Computed values

[LDA] ZrSiO4 (Imm2, orthorhombic), Zr-site Sb, with 25% antimony and -1.5% equibiaxial strain parallel to (110) in the ordered crystal's frame: net spin moment of the cell = 1 μB, largest spin moment on one atom = 0.448 μB
[WC] SnSi5C6 (P3m1, trigonal), Si-site Sb (site 2 of 5), sublattice concentration 1/20 (remark: doubtful): net spin moment of the cell = 0.009 μB, largest spin moment on one atom = 0.002 μB
[PBE] ordered Sc0.5Al0.5N (Cm, monoclinic), Al-site Cd, +1.5% (10-10) biaxial strain ({211} of the parent cubic lattice), 1 out of 9 replaced: net spin moment of the cell = 1 μB, largest spin moment on one atom = 0.263 μB
[PBEsol] ordered Ge1.5Si1.5N4 (P-6, hexagonal), N-site C (next to 3 Ge), sublattice concentration 1/16: net spin moment of the cell = 1 μB, largest spin moment on one atom = 0.365 μB
[PBE0] Al3PAsSb (P3m1, trigonal), P-site Se, sublattice concentration 1/4 (remark: doubtful): net spin moment of the cell = 0.000 μB, largest spin moment on one atom = 0.000 μB
[LDA] CsCl (Cmmm, orthorhombic), Cl-site S, biaxial ε∥ = -3% on (110), 12.5% S: net spin moment of the cell = 1 μB, largest spin moment on one atom = 0.470 μB
[LDA] Sc2InAlN4 (P2/m, monoclinic), Sc-site Sr (site 1 of 2), -0.5% biaxial strain in the (001) plane (indexed on the ordered cell), 1 in 8 (remark: doubtful): net spin moment of the cell = 0.342 μB, largest spin moment on one atom = 0.063 μB
[WC] ordered CdS0.8Se0.2 (Cm, monoclinic), Cd-site Mn (site 3 of 5), sublattice concentration 1/15: net spin moment of the cell = 5 μB, largest spin moment on one atom = 4.317 μB
[PBE] CdHgSTe (P3m1, trigonal), neutral Cd vacancy, (0001) biaxial strain ε = +0.8% (indexed on the ordered crystal's axes), 36 atoms per cell: net spin moment of the cell = 0.000 μB, largest spin moment on one atom = 0.000 μB
[PBEsol] InGaAl8As10 (P1, triclinic), neutral As vacancy (site 8 of 10), 40-site supercell (remark: doubtful): net spin moment of the cell = 0.311 μB, largest spin moment on one atom = 0.023 μB
[PBEsol] MgCdZn2O4 (Pm, monoclinic), neutral Cd vacancy, 32-site supercell: net spin moment of the cell = 1.994 μB, largest spin moment on one atom = 0.293 μB
[PBE+D3(BJ)] TiSn2S6 (P-3m1, trigonal), Ti-site Ta, sublattice concentration 1/4 (remark: doubtful): net spin moment of the cell = 0.334 μB, largest spin moment on one atom = 0.075 μB